Pd4Al3Ga3 (Pm), Pm order with 50% unlike pairs | DFT-r2SCAN | E$_{form}$: -0.68 eV/atom
Mg3ZnCd2S4Se2 (P1) | AM05 | calculated bandgap energy: 2.30 eV
Cl1 Pr1 S1 (P4/nmm, tetragonal), +1.2% shear strain between [110] and [001] | TASK | largest on-site spin moment: 1.881 μB
PbCrF6 (R-3m) | HSEsol | largest on-site spin moment: 2.014 μB
bismuth tantalate (I4$_{1}$/amd, tetragonal) | DFT-r2SCAN | θ$_{D}$ from elastic constants: 283.7 K
Ba2 O6 Ru1 Zn1 (Fm$\bar{3}$m, cubic) | DFT-r2SCAN (remark: not the ground state) | E$_{form}$: -2.07 eV/atom
ordered WGe$_{0.5}$Sn$_{1.5}$ (Cm, monoclinic) | TPSS | calculated bandgap energy: 0.00 eV
ordered Au$_{3}$In$_{0.5}$Al$_{0.5}$ (P4/mmm, tetragonal), on the lattice of Pt6InAl | DFT-HSE06 | D(E) averaged from about 0.2 eV below to about 0.2 eV above E$_{F}$: 0.298 states/eV per atom